{"formula": "methylated a-SiO₂ representing SiOCH, with surface densities of 2.8 nm⁻² for Si-CH₃ and 1.4 nm⁻² for OH", "case": "benzotriazole adsorbed, supercell area of 1.45 nm²", "xc": "r²SCAN+rVV10", "remark": "one patch of a glass that a learned potential made; the slab may have a lower form", "minimum N(molecule)–H(surface) distance [angstrom]": 1.69, "minimum H(molecule)–O(surface) distance [angstrom]": 1.96, "q_Bader of the adsorbed molecule [e]": 0.05}
{"formula": "a-Si₃N₄ with 4.3 NH₂/nm² and 4.3 NH/nm²", "case": "butyl(dimethylamino)dimethylsilane adsorbed, supercell area of 2.33 nm²", "xc": "r²SCAN+rVV10", "remark": "one patch of a glass that a learned potential made; the slab has a lower form", "minimum N(molecule)–H(surface) distance [angstrom]": 2.16, "q_Bader of the adsorbed molecule [e]": 0.00}